DFT results

r2SCAN gives Cl at the Σ11 (113)[1-10] symmetric tilt grain boundary of fcc Ag (substituting for Ag 2.5 Å from the boundary plane, one solute atom per 0.70 nm²) (remark: this method missed its lab check) an energy of the segregated solute minus that of the solute on a substitutional site in bulk Ag of 0.01 eV.
LAK on r2SCAN geometries predicts that α-Ga<sub>2</sub>O<sub>3</sub> (R-3c) with Ce at 6.25% of the Ga positions and a dopant density of 2.6 × 10²¹ /cm³ (periodic array of neutral dopants, at the undoped r2SCAN lattice, no spin-orbit coupling) (remark: not checked against measurements; dopant states pin the Fermi level, so the carrier count is an estimate) has a net magnetisation per impurity atom of 0.94 μ_B, a local magnetization on Ce of 0.93 μ_B and a magnetic moment on the neighbours of Ce of -0.03 μ_B.
r2SCAN gives wurtzite-structure ZnO with 8.33% cation-site occupancy by indium and 4.17% charge-compensating metal-site vacancies (stress-free, one quasi-random Zn42In4O48 cell) (remark: not checked against measurements) a lattice constant a of 3.277 Å and a lattice parameter c of 5.189 Å.
rev-vdW-DF2 predicts that the surface reaction Zr(CH<sub>3</sub>)Br<sub>3</sub>* + H* → ZrBr<sub>3</sub>* + CH<sub>4</sub>* on D0₂₃-structured ZrAl<sub>3</sub>(110) terminated by Al has a breaking Zr-C bond distance at the TS of 2.44 Å, a TS C···H distance (bond formation) of 1.48 Å, a transition-state imaginary-mode wavenumber with immobile slab atoms, sign dropped of 1017 cm^-1, a net atomic Bader charges summed over the adsorbate in the transition state of -1.26 e and a change in forward activation energy on including zero-point energy of 0.01 eV.